formula & symmetry & case & method & remark & result \\
\hline
Fe2Co3Pt5 & P4/mmm & - & PET-OMat-S (machine-learned potential) & - & compression modulus 168 GPa \\
AgInMgS3 & Cm, monoclinic & - & PBEsol & - & compression modulus 60 GPa \\
AlAsGa5P5 & P3m1, trigonal & substitutional N on the P site (N_P) (site 1 of 5), 1 in every 15 substituted & HSE06 & doubtful: it includes the strain energy of another functional's geometry & ΔE_sub 1.15 eV \\
Ba2CaTe4Y & P2/m, monoclinic & substitutional Ti on the Y site (Ti_Y), 1 in every 4 substituted & r2SCAN & - & ΔE_sub 2.13 eV \\
AlB2-type B2V & - & substitutional S on the B site (S_B), 1 in every 16 substituted & SCAN & - & D(E) averaged from about 0.4 eV below to about 0.4 eV above EF 0.499 states/eV per atom \\
Au6NiPd(100) & I4/mmm, tetragonal & 10.1 Å slab & HSE06 & doubtful & D(E) averaged from about 0.2 eV below to about 0.2 eV above EF 0.233 states/eV per atom \\
ordered Zr0.375Ti0.625N & R-3m, rhombohedral & substitutional C on the N site (C_N) (site 3 of 4), with 4.17% carbon & LDA & - & D(E) averaged from about 0.4 eV below to about 0.4 eV above EF 0.376 states/eV per atom \\
GaSbTe3 & P-1, triclinic & neutral Sb on the Te site (Sb_Te) (site 2 of 3), 30-atom supercell & rVV10 & - & D(E) averaged from about 0.4 eV below to about 0.4 eV above EF 0.321 states/eV per atom \\
FePtCo2Mn8 & Pm & - & r2SCAN & doubtful & modulus of rigidity (Hill average) 34.84 GPa; Young's modulus (Voigt–Reuss–Hill average) 94.78 GPa; max. Γ phonon freq. (computed cell) 292.6 1/cm; isotropic Poisson ratio (VRH) 0.360; polycrystalline P-wave velocity 4.487 km/s; aggregate shear-wave velocity VS 2.097 km/s \\
Al2As5B2Ga & R3m, rhombohedral & - & PET-OMat-S+D3(BJ) (machine-learned potential) & - & compression modulus 87 GPa \\
IrPtSn4(101) & P4/mmm, tetragonal & 3.7 Å slab & SCAN+rVV10 & doubtful: it includes the strain energy of another functional's geometry & surface energy 0.94 J/m^2 \\
Mg5Sr & P6/mmm, hexagonal & - & HSE06 & - & ΔEf -0.05 eV/atom \\